First-principles data

## triclinic GaY5S9 (space group P-1)
r²SCAN+rVV10 results
elastic constant (C45): -2.5 GPa
elastic constant (C46): 1.7 GPa
elastic constant (C56): -0.9 GPa

## monoclinic ZnAu3Ca6 (space group P21/m)
r2SCAN results
electrons per atom (filled shells, Au 5d): 9.9
band centre from the Fermi level (filled shells, Au 5d): -4.87 eV
electrons per atom (filled shells, Zn 3d): 10
band centre from the Fermi level (filled shells, Zn 3d): -7.37 eV

## tetragonal AlPtTa (space group I4mm)
r2SCAN results
interband ε2 (3 eV): 19
interband ε2 (5 eV): 14

## tetragonal Zn5Ca2Si3 (space group P4mm)
r2SCAN results
formation energy: -0.4 eV per atom

## ScPt2Ga (space group P63/mmc)
r2SCAN results
bulk modulus: 165 GPa

## orthorhombic RhY2B6 (space group Pbam)
r2SCAN results
colour CIELAB (L*): 72
colour CIELAB (a*): -1
colour CIELAB (b*): 0.00
colour CIELAB (C*): 1

## triclinic C12H16AuNS (space group P-1)
r²SCAN+rVV10 results
elastic constant (C11): 13.9 GPa
elastic constant (C12): 6.9 GPa
elastic constant (C13): 10.2 GPa
elastic constant (C22): 19.3 GPa
elastic constant (C23): 3.2 GPa
elastic constant (C33): 32.3 GPa

## orthorhombic BiBa3O3Cl3 (space group Pnma)
r²SCAN+rVV10 results
distance to the next valence band: 0.00 eV